According to PBEsol, PtNi (R-3m) (spins ferromagnetic) has a unit-cell parameter a of 2.676 Å, a c-axis length of 12.57 Å, a crystal density of 16.21 g/cm^3 and a mean nearest-neighbour distance of 2.603 Å. According to PBEsol, tetragonal V₂Rh₃ (I4/mmm, tetragonal) has a formation enthalpy of -0.32 eV per atom. According to PET-MAD-S 1.6 (machine-learned potential), triclinic CuAg₃Cd₂Ge₂S₂Te₆ (P1, triclinic) has a volume of 28.7 Å^3/atom. At the r2SCAN level, orthorhombic SrNiGe₂ (Cmcm, orthorhombic) (under biaxial strain of +2.4% in the (010) plane, other dimensions fixed) shows a mean nearest-neighbour distance of 2.617 Å, a shortest Ge–neighbor distance in the first coordination shell of 2.396 Å and a first-shell Ge bond distance (max.) of 2.622 Å. At the PET-OMat-S (machine-learned potential) level, orthorhombic Gd₂Ni₈AlGe (Immm, orthorhombic) shows a bulk modulus of 134 GPa. At the G0W0+BSE level, Sr3ZnO4 (Amm2) (on the lattice of Ba3ZnO4) shows a median energy of optical excitations of 5.944 eV. At the r2SCAN level, rhombohedral Na₃VTe₄ (R3m, rhombohedral) shows a stiffness matrix element C13 of 18.78 GPa, a stiffness matrix element C33 of 20.55 GPa, a stiffness matrix element C44 of 5.92 GPa, a Poisson's ratio νH in the Hill approximation of 0.435, a speed of sound (longitudinal, polycrystalline) of 2.324 km/s and an isotropic aggregate VS of 0.789 km/s. According to WC, In2Al5As6P (R3m) has a directionally averaged hole effective mass (harmonic mean) of 0.247 m_e.